Calculated properties

Compound  Space group  Functional  Result
wurtzite-derived Mg2SbN3  Cmc21  r2SCANh  calculated minimum vertical gap between the valence and conduction bands 2.70 eV; crystallographic density Dx 4.39 g/cm³
tetragonal BaSrZr₂O₆  I4̄2m  r²SCAN  E_form -3.58 eV/atom
KH2AsO4  Fdd2  r²SCAN  magnetic moment 0.00 μB per atom
triclinic EuSeO₃  P1̄  the free ion's multiplets  theoretical free-ion effective moment per f ion at 300 K 7.9 μ_B